## Sr4SnAt4 [C2/m], 119Sn Mössbauer parameters
r2SCAN+rVV10 results
Sn isomer shift δ (vs. CaSnO3 or SnO2): 1.86 mm/s
ΔE_Q(Sn): 0.31 mm/s
main component V_zz of the EFG tensor at Sn: -3.40 ×10²¹ V/m²
Sn quadrupolar asymmetry parameter η_Q: 0.82

## TmSnGe [Cmcm], 119Sn Mössbauer spectrum
r2SCAN results
Sn isomer shift δ (vs. CaSnO3 or SnO2): 2.07 mm/s
ΔE_Q(Sn): 1.34 mm/s
main component V_zz of the EFG tensor at Sn: -16.2 ×10²¹ V/m²
Sn quadrupolar asymmetry parameter η_Q: 0.13

## La2CoGaSn [P4/mmm], 119Sn Mössbauer parameters
r2SCAN results
Sn isomer shift δ (vs. CaSnO3 or SnO2): 2.06 mm/s
ΔE_Q(Sn): 0.83 mm/s
main component V_zz of the EFG tensor at Sn: -10.0 ×10²¹ V/m²
Sn quadrupolar asymmetry parameter η_Q: 0.00

## Cu2SnTe4 [I-42m], 119Sn Mössbauer parameters
r2SCAN+rVV10 results
Sn isomer shift δ (vs. CaSnO3 or SnO2): 2.09 mm/s
ΔE_Q(Sn): -0.14 mm/s
main component V_zz of the EFG tensor at Sn: 1.74 ×10²¹ V/m²
Sn quadrupolar asymmetry parameter η_Q: 0.00

## Pt9Al2Sn [P4/mmm], 119Sn Mössbauer parameters
r2SCAN results
Sn isomer shift δ (vs. CaSnO3 or SnO2): 1.52 mm/s
ΔE_Q(Sn): -0.32 mm/s
main component V_zz of the EFG tensor at Sn: 3.84 ×10²¹ V/m²
Sn quadrupolar asymmetry parameter η_Q: 0.00

## Sc6Zn5Sn [Cmmm], 119Sn Mössbauer parameters
r2SCAN results
Sn isomer shift δ (vs. CaSnO3 or SnO2): 1.80 mm/s
ΔE_Q(Sn): 0.15 mm/s
main component V_zz of the EFG tensor at Sn: -1.77 ×10²¹ V/m²
Sn quadrupolar asymmetry parameter η_Q: 0.09

## PbSn3Cl8 [Pm-3m], 119Sn Mössbauer parameters
r2SCAN+rVV10 results
Sn isomer shift δ (vs. CaSnO3 or SnO2): 4.43 mm/s
ΔE_Q(Sn): 0.01 mm/s
main component V_zz of the EFG tensor at Sn: -0.13 ×10²¹ V/m²
Sn quadrupolar asymmetry parameter η_Q: 0.03

## Ba2Sn [Pnma], 119Sn Mössbauer parameters
r2SCAN results
Sn isomer shift δ (vs. CaSnO3 or SnO2): 1.92 mm/s
ΔE_Q(Sn): -0.14 mm/s
main component V_zz of the EFG tensor at Sn: 1.58 ×10²¹ V/m²
Sn quadrupolar asymmetry parameter η_Q: 0.47

## Sr5Zn2Sn [I4/mcm], 119Sn Mössbauer parameters
r2SCAN results
Sn isomer shift δ (vs. CaSnO3 or SnO2): 1.88 mm/s

## NaScSnBr6 [P-31c], 119Sn Mössbauer spectrum
r2SCAN+rVV10 results
Sn isomer shift δ (vs. CaSnO3 or SnO2): 4.21 mm/s
ΔE_Q(Sn): -0.03 mm/s
main component V_zz of the EFG tensor at Sn: 0.33 ×10²¹ V/m²
Sn quadrupolar asymmetry parameter η_Q: 0.00

## tin ditelluride [Ibam], 119Sn Mössbauer parameters
r2SCAN+rVV10 results
Sn isomer shift δ (vs. CaSnO3 or SnO2): 1.87 mm/s
ΔE_Q(Sn): -0.16 mm/s
main component V_zz of the EFG tensor at Sn: 1.97 ×10²¹ V/m²
Sn quadrupolar asymmetry parameter η_Q: 0.23

## Fe8Sn [I4/mmm], 119Sn Mössbauer parameters
r2SCAN results
Sn isomer shift δ (vs. CaSnO3 or SnO2): 1.46 mm/s
ΔE_Q(Sn): 0.01 mm/s

## NdPtSn [P-62m], 119Sn Mössbauer parameters
r2SCAN results
Sn isomer shift δ (vs. CaSnO3 or SnO2): 1.73 mm/s
ΔE_Q(Sn): -0.65 mm/s
main component V_zz of the EFG tensor at Sn: 7.71 ×10²¹ V/m²
Sn quadrupolar asymmetry parameter η_Q: 0.29

## Au2TiSn [P4/mmm], 119Sn Mössbauer parameters
r2SCAN results
Sn isomer shift δ (vs. CaSnO3 or SnO2): 1.86 mm/s
ΔE_Q(Sn): -1.82 mm/s
main component V_zz of the EFG tensor at Sn: 21.9 ×10²¹ V/m²
Sn quadrupolar asymmetry parameter η_Q: 0.00

## Ba2Pt6SnP [C2/m], 119Sn Mössbauer parameters
r2SCAN results
Sn isomer shift δ (vs. CaSnO3 or SnO2): 1.42 mm/s
ΔE_Q(Sn): 1.12 mm/s
main component V_zz of the EFG tensor at Sn: -13.5 ×10²¹ V/m²
Sn quadrupolar asymmetry parameter η_Q: 0.05

## InAlSnF6 [Cm], 119Sn Mössbauer parameters
r2SCAN+rVV10 results
Sn isomer shift δ (vs. CaSnO3 or SnO2): 3.87 mm/s
ΔE_Q(Sn): 1.22 mm/s
main component V_zz of the EFG tensor at Sn: -14.7 ×10²¹ V/m²
Sn quadrupolar asymmetry parameter η_Q: 0.03

## KAcSnS4 [P2_1/m], 119Sn Mössbauer parameters
r2SCAN+rVV10 results
Sn isomer shift δ (vs. CaSnO3 or SnO2): 1.22 mm/s
ΔE_Q(Sn): 0.55 mm/s
main component V_zz of the EFG tensor at Sn: -6.64 ×10²¹ V/m²
Sn quadrupolar asymmetry parameter η_Q: 0.14

## NaAg2SnF8 [P2/m], 119Sn Mössbauer parameters
r2SCAN+rVV10 results
Sn isomer shift δ (vs. CaSnO3 or SnO2): -0.21 mm/s
ΔE_Q(Sn): -0.74 mm/s
main component V_zz of the EFG tensor at Sn: 8.35 ×10²¹ V/m²
Sn quadrupolar asymmetry parameter η_Q: 0.67

## PuIrSn [P-62m], 119Sn Mössbauer parameters
r2SCAN results
Sn isomer shift δ (vs. CaSnO3 or SnO2): 1.66 mm/s

## CuPdSnS4 [Imma], 119Sn Mössbauer spectrum
r2SCAN results
Sn isomer shift δ (vs. CaSnO3 or SnO2): 1.36 mm/s
ΔE_Q(Sn): 0.46 mm/s
main component V_zz of the EFG tensor at Sn: -5.53 ×10²¹ V/m²
Sn quadrupolar asymmetry parameter η_Q: 0.06

## Nb6SnTe [Pm-3], 119Sn Mössbauer spectrum
r2SCAN results
Sn isomer shift δ (vs. CaSnO3 or SnO2): 1.37 mm/s
ΔE_Q(Sn): 0.00 mm/s

## Ni8Zn2Sn [C2/m], 119Sn Mössbauer parameters
r2SCAN results
Sn isomer shift δ (vs. CaSnO3 or SnO2): 1.30 mm/s
ΔE_Q(Sn): 0.19 mm/s
main component V_zz of the EFG tensor at Sn: -2.09 ×10²¹ V/m²
Sn quadrupolar asymmetry parameter η_Q: 0.86

## Ca3AgAl3Sn2 [P-62m], 119Sn Mössbauer spectrum
r2SCAN results
Sn isomer shift δ (vs. CaSnO3 or SnO2): 1.92 mm/s
ΔE_Q(Sn): 1.78 mm/s
main component V_zz of the EFG tensor at Sn: -21.4 ×10²¹ V/m²
Sn quadrupolar asymmetry parameter η_Q: 0.00

## PbMgSn2Cl8 [P2/m], 119Sn Mössbauer parameters
r2SCAN+rVV10 results
Sn isomer shift δ (vs. CaSnO3 or SnO2): 4.40 mm/s
ΔE_Q(Sn): 0.13 mm/s
main component V_zz of the EFG tensor at Sn: -1.37 ×10²¹ V/m²
Sn quadrupolar asymmetry parameter η_Q: 0.96

## CuAl2-type iron distannide, 119Sn Mössbauer parameters
r2SCAN results
Sn isomer shift δ (vs. CaSnO3 or SnO2): 2.14 mm/s
ΔE_Q(Sn): 0.92 mm/s
main component V_zz of the EFG tensor at Sn: -10.8 ×10²¹ V/m²
Sn quadrupolar asymmetry parameter η_Q: 0.37

## BaAuZn2Sn [I4mm], 119Sn Mössbauer parameters
r2SCAN results
Sn isomer shift δ (vs. CaSnO3 or SnO2): 2.02 mm/s
ΔE_Q(Sn): -0.91 mm/s
main component V_zz of the EFG tensor at Sn: 11.0 ×10²¹ V/m²
Sn quadrupolar asymmetry parameter η_Q: 0.00

## tin(II) sulfide [P4/nmm], 119Sn Mössbauer parameters
r2SCAN+rVV10 results
Sn isomer shift δ (vs. CaSnO3 or SnO2): 3.43 mm/s
ΔE_Q(Sn): 1.62 mm/s
main component V_zz of the EFG tensor at Sn: -19.6 ×10²¹ V/m²
Sn quadrupolar asymmetry parameter η_Q: 0.00

## BaSrIn2Sn2 [P6_3/mmc], 119Sn Mössbauer parameters
r2SCAN results
Sn isomer shift δ (vs. CaSnO3 or SnO2): 2.00 mm/s
ΔE_Q(Sn): 0.45 mm/s
main component V_zz of the EFG tensor at Sn: -5.47 ×10²¹ V/m²
Sn quadrupolar asymmetry parameter η_Q: 0.00

## Sc2Rh5SnB2 [P4/mbm], 119Sn Mössbauer parameters
r2SCAN results
Sn isomer shift δ (vs. CaSnO3 or SnO2): 1.33 mm/s
ΔE_Q(Sn): -0.88 mm/s
main component V_zz of the EFG tensor at Sn: 10.6 ×10²¹ V/m²
Sn quadrupolar asymmetry parameter η_Q: 0.00

## Ca3In2Sn [Cmmm], 119Sn Mössbauer parameters
r2SCAN results
Sn isomer shift δ (vs. CaSnO3 or SnO2): 2.13 mm/s
ΔE_Q(Sn): -1.02 mm/s
main component V_zz of the EFG tensor at Sn: 12.3 ×10²¹ V/m²
Sn quadrupolar asymmetry parameter η_Q: 0.10

## BaSnTeO6 [P-31c], 119Sn Mössbauer parameters
r2SCAN results
Sn isomer shift δ (vs. CaSnO3 or SnO2): 0.15 mm/s
ΔE_Q(Sn): -0.43 mm/s
main component V_zz of the EFG tensor at Sn: 5.17 ×10²¹ V/m²
Sn quadrupolar asymmetry parameter η_Q: 0.00

## Na2MgSn2Se6 [C2/m], 119Sn Mössbauer spectrum
r2SCAN+rVV10 results
Sn isomer shift δ (vs. CaSnO3 or SnO2): 1.32 mm/s
ΔE_Q(Sn): -0.29 mm/s
main component V_zz of the EFG tensor at Sn: 3.45 ×10²¹ V/m²
Sn quadrupolar asymmetry parameter η_Q: 0.08